Computed values

Ge-doped β-Ga2O3 (C2/m, 2.5% of Ga sites substituted, 9.5×10²⁰ cm⁻³), charge-neutral periodic doping, site bonded to 4 oxygen atoms, cell fixed to the undoped r2SCAN lattice, dopant site symmetry m, no spin-orbit interaction by r²SCAN (remark: not checked against measurements; another form is close in energy, and other methods may prefer it) -> zone-folding-corrected Fermi velocity ratio vF(doped)/vF(undoped band) 1, unfolded-band spectral weight at kF 97 %, Ge contribution to the band at the Fermi level 3.2 %, projected weight of the undoped band on the atom to be replaced, at the Fermi surface 1.2 %
ion-pair dissociation of gaseous SiO into Si⁺ and O⁻ by electron impact by PBE0-D3(BJ)//ωB97X-D3(BJ) (remark: not checked against measurements) -> thermodynamic energy threshold E_thr at 0 K 14.66 eV
cubic Cu in Fm-3m, #225, [221] tensile deformation with full transverse and shear relaxation by GGA-PBEsol -> true stress at 10% elongation 4.45 GPa
the gas-phase reaction AuCl(OH2) → AuCl + H2O by a collision-limit estimate on ωB97M-V//PBE0-D3(BJ) (remark: not checked against measurements) -> log10(k∞,max/s⁻¹) at 200 °C 4.9, log10(k∞,max/s⁻¹) at 300 °C 6.9, log10(k∞,max/s⁻¹) at 400 °C 8.3
bare (110) face of NiAl, C atom (bonded to 3 H and O) of intact adsorbed MeOH, 1.08 nm⁻² coverage by RPBE ΔSCF on r2SCAN+rVV10 geometries (remark: not checked against measurements) -> core-level C 1s binding-energy shift (relative to C bonded to 3 H and O in gaseous MeOH, after adding the adsorbate-free surface's work function) -1.03 eV
gaseous Mo(CO)4(SMe2)⁺, doublet, cation of: tetracarbonyl(dimethyl sulfide)molybdenum by ωB97X-D3(BJ) -> zero-point energy 3.024 eV
formation of the GeH2Cl⁺/F⁻ ion pair in electron collisions with free GeH2FCl molecules by PBE0-D3(BJ)//ωB97X-D3(BJ) (remark: not checked against measurements) -> thermodynamic energy threshold E_thr at 0 K 10.01 eV
N on O's site in amorphous InGaZnO4, at an O site originally bonded to Ga at 1.93 Å, Zn at 1.95 Å, Ga at 1.97 Å by r²SCAN (remark: a learned potential made the glass; not checked against measurements, and a related check on crystals missed; a single hole may be bound too weakly; one site in one model) -> charge-state transition level (−/0) under the CBM -0.01 eV, charge-state transition level (−/0) referenced to the VBM 1.55 eV